DFT results

Calculations on one Y atom on freestanding single-layer h-BN with an isolated N monovacancy (at the transition state for crossing the sheet) with r2SCAN+rVV10 (remark: a lower path may be missing) yield a deformation energy of the sheet of 11.33 eV. Calculations on one Ar atom on free-standing graphene with a six-atom hole (one ring) (translocation transition state) with r2SCAN+rVV10 yield a sheet deformation energy of 0.02 eV, a net spin magnetic moment μ$_{s}$ of 0.00 μ_B, a size of the largest atomic moment that opposes the main one (in its PAW sphere) of 0.60 μB and a size of the largest atomic moment (in its PAW sphere) of 0.60 μB.